Simulation summary

- vacant oxygen site near the boundary between amorphous SiO2 and the (-201) face of β-phase Ga2O3, 1.7 Å from interface 1 on the β-Ga2O3 side, 3-fold Ga-coordinated site: HISS (remark: one site in one model; a metastable level in HSE06; a nearby site is lower; a lower state of another sort isn't counted; not converged with the cell's size; the same calculation in HSE06 missed its lab check) defect transition energy (+2/+1) measured upward from the top of the β-Ga2O3 valence band 3.75 eV
- interstitial H near the interface of amorphous Al2O3 on β-Ga2O3(-201), 4.7 Å into the amorphous Al2O3 from interface 1, bonded to 1 O at charge +1, bonded to 2 Al at charge -1: HISS (remark: one site in one model; one charge is only metastable; its depth differs with its charge; the same calculation in HSE06 missed its lab check) defect transition energy (+1/0) measured upward from the top of the β-Ga2O3 valence band 7.52 eV, defect transition energy (+1/-1) measured upward from the top of the β-Ga2O3 valence band 5.80 eV